First-principles data

## ordered AgIn0.5Ga0.5O2 (P-6m2)
MS0 results
theoretical lowest direct bandgap: 1.522 eV

## Ga2Al3As3Sb2 (Imm2), +3% biaxial strain in the (001) plane
HSE06 results
theoretical lowest direct bandgap: 1.191 eV
strain energy: 14.24 meV per atom
mean in-plane normal stress in the tension-positive convention: 2.901 GPa

## NaSbO2 (C2/c)
LDA results
theoretical lowest direct bandgap: 1.580 eV

## Cs2K2OCl2 (I4/mmm)
MS-B86bl results
theoretical lowest direct bandgap: 1.926 eV